DFT results

amorphous Fe80.2B11.2Si8.6; DFT (r2SCAN) (remark: a learned potential made the glass; this method failed its lab check); vibrational thermal conductivity at 300 K: 0.91 W/(m·K)
a-Co-B-W (22 at.% B and 12 at.% W, balance Co); DFT (r2SCAN) (remark: a learned potential made the glass; this method failed its lab check); vibrational thermal conductivity at 300 K: 0.74 W/(m·K)